DFT results

Within HSE06, V<sub>B</sub>–O<sub>N</sub> in zincblende BN (charge -1, spin 1/2, about Cs symmetry, nucleus: B with 4 N at 1.51 to 1.59 Å, 1.51 Å from the atom with the most spin) (remark: in a test radical the isotropic part was over 25% off the all-electron value) is found to have a principal ¹¹B hyperfine coupling constant of smallest magnitude of -13.4 MHz, a principal ¹¹B hyperfine coupling constant with the second-largest absolute value of -20.9 MHz, a largest-magnitude principal value of the ¹¹B hyperfine tensor of -21.7 MHz and a core polarisation term of the ¹¹B isotropic HFCC of 2.14 MHz.